N on O's site in amorphous In-Ga-Zn oxide (In:Ga:Zn = 1:3:2), mean over sites | DD-PBE0 (remark: a learned potential made the glass; not checked against measurements, and a related check on crystals missed; a single hole may be bound too weakly) | transition level below conduction band (+1/0): 1.68 eV | transition level below conduction band (0/-1): 1.61 eV | transition level above valence band (+1/0): 2.28 eV | transition level above valence band (0/-1): 2.34 eV